Computed values

Formula, Symmetry, Case, Theory, Energy relative to the Cm order with 50% unlike pairs [meV/atom]
GaAlN2, Cm, Cm order with 56% unlike pairs, PBEsol, -0.398
W4S5Se3, No. 8, "ordered, space group Cm, 40% unlike pairs", PBE+D3(BJ), 2.407
In3P2As, Cm, Cm order with 39% unlike pairs, PBEsol+D3, 1.737
Sn3Si5Ge8, Cm, Cm order with 29% unlike pairs, PET-OMat-S (machine-learned potential), 7.630